We ran DFT-LDA on a Ge_Ni center in orthorhombic Zr3NiO in No. 63 (1 in every 6 substituted) (remark: doubtful: it includes the strain energy of another functional's geometry) and found that its energy of substitution is -0.58 eV.
When the monoclinic Cu7Al3(100) surface in No. 12 (6.4 Å thick layer) is calculated with DFT (PBEsol), the specific surface energy is 1.78 J m⁻².
When the monoclinic K2Sn3Te5(100) surface in No. 12 (13.6 Å thick layer) is calculated with HISS, the theoretical band gap Eg is 0.76 eV.
We ran rMS-RPBEl on a Pd_Ni center in orthorhombic La4Pt3Ni in No. 25 (1 in every 4 substituted) and found that its D(E) averaged from about 0.4 eV below to about 0.4 eV above EF is 0.735 states/eV per atom.
We ran DFT (r2SCAN) on the hexagonal Ta2Ni3Zn(10-10) surface in No. 194 (4.2 Å thick layer) and found that its work function Φ is 4.14 eV.
When Ti6CrMn3Ir2 in Amm2 is calculated with DFT (r2SCAN), the magnetic moment per atom is 0.21 μB per atom.
When a Sb_S center (site 1 of 2) in a sheet of ZrTiSnS6 (1 in every 24 substituted) is calculated with hybrid DFT (HSE06) (remark: doubtful: it includes the strain energy of another functional's geometry), the energy of substitution is 2.08 eV.
We ran DFT-LDA on a two-dimensional crystal of monoclinic TiSnSe4 in No. 13 (thickness 1 layer) and found that its theoretical band gap Eg is 0.31 eV.
When Te substituting for S (4-fold site) in RuCo8S8 in I4/mmm (1 in 16) is calculated with PET-OMat-S (machine-learned potential), the energy of substitution is 1.36 eV.
When the monoclinic KSnH(010) surface in No. 11 (9.2 Å thick layer) is calculated with r2SCAN+SOC, the ionization potential (IP) is 3.14 eV.
We ran DFT (PBEsol) on Ca2AuO2Cl in R-3m and found that its bulk modulus K is 65 GPa.
When the tetragonal LaPd4Sn2(100) surface in No. 136 (8.0 Å thick layer) is calculated with MS0, the theoretical band gap Eg is 0.00 eV.
We ran DFT-LDA on a Cr_Ag center (site 1 of 2) in orthorhombic Ag3PS4 (silver tetrathiophosphate) in No. 31 (1 in every 12 substituted) (remark: doubtful: it includes the strain energy of another functional's geometry) and found that its energy of substitution is 0.81 eV.
We ran PBEsol+SOC on the trigonal Co3AuSn2(10-10) surface in No. 164 (7.5 Å thick layer) (remark: doubtful: it includes the strain energy of another functional's geometry) and found that its specific surface energy is 1.61 J m⁻².
We ran SevenNet-0 (machine-learned potential) on hexagonal TiNb2C in No. 194 and found that its second-order elastic constant C44 is 23.82 GPa, its VRH Poisson's ratio is 0.393, its longitudinal wave speed cL in a polycrystal is 5.805 km/s, its S-wave velocity of the polycrystalline material is 2.440 km/s and its elastic-constant Debye temperature TD is 332.9 K.
We ran DFT (r2SCAN) on a Hg_Zn center (next to 4 S) in tetragonal ordered ZnS0.4Te0.6 in No. 119 (1 in every 15 substituted) and found that its energy of substitution is 1.28 eV.